In7P5Sb2 (R3m) | GGA-PBEsol | formation enthalpy: -0.12 eV per atom
TiMoCN (P31m) | AM05 (remark: doubtful: it includes the strain energy of another functional's geometry) | formation enthalpy: -0.54 eV per atom
In₂TiZn (P4/mmm, no. 123) | r²SCAN | formation enthalpy: -0.18 eV per atom
NbSi₂Ta₂Zr (Cm, no. 8) | r²SCAN | formation enthalpy: -0.64 eV per atom
In4AlSb5 (I-4m2) | MACE-MPA-0+D3(BJ) (machine-learned potential) | formation enthalpy: -0.05 eV per atom
Hf3CO2 (I4/mmm) | BEEF-vdW | formation enthalpy: -1.81 eV per atom
Al₂BPt₆ (Fm-3m, no. 225) | WC (remark: doubtful: it includes the strain energy of another functional's geometry) | formation enthalpy: -0.57 eV per atom
NiSe6Br2 (P-1) | rVV10 | formation enthalpy: -0.19 eV per atom
InAlNSb (R3m) | LDA (remark: doubtful: it includes the strain energy of another functional's geometry) | formation enthalpy: -0.14 eV per atom
NbNi2Al (P4/mmm) | RPA@r2SCAN | formation enthalpy: -0.39 eV per atom
InLa₂MgN (P4/mmm, no. 123) | SevenNet-l3i5 (machine-learned potential) | formation enthalpy: -0.76 eV per atom
AlNbRh₂ (P4/mmm, no. 123) | HSE | formation enthalpy: -0.99 eV per atom
2H delafossite AgAlO₂ | GGA-PBEsol | formation enthalpy: -2.06 eV per atom
Li₂O₂Sr (I4₁/amd, no. 141) | SevenNet-l3i5 (machine-learned potential) | formation enthalpy: -2.02 eV per atom
Ba₃SeTe₂ (Immm, no. 71) | rev-vdW-DF2 | formation enthalpy: -1.92 eV per atom
CdIn₂N₄Si (I-42m, no. 121) | r²SCAN | formation enthalpy: -0.39 eV per atom